DFT results

Formula; System; Method; Remark; Absolute IR intensity A per cell (E ∥ surface, both directions summed) [km/mol]
low-cristobalite SiO2(101) (single-silanol coverage: 4.9 nm⁻²); "band of the bend of CH bonded to two C (the 4th highest in wavenumber of 8 such; 2 modes per cell) at the reacting site after the step O-H* + SiPh(OMe)3 → O-SiPh(OMe)2* + MeOH, 1.6 nm² cell"; DFT (PBEsol); "not checked against measurements; another conformer than in r2SCAN+rVV10; the product may have lower forms; rough, from few k-points"; 0.9